a free-standing (111) film of 6 cation layers cut from polar orthorhombic (Pca21) HfO2 (polar axis c, with 1 × (OH⁻ added on the positive face and H⁺ added on the negative face), doped with 1 Al for Hf and 1 interstitial H per 45 Å² cell, dopants in the outermost cation layer at the polarization's negative face) was studied in LDA on r2SCAN+rVV10 geometries (remark: the same calculation in r2SCAN+rVV10 missed its lab check; includes a lasting rearrangement of the host), where its segregation energy from the film's middle (negative if favorable) equals -1.407 eV per Al.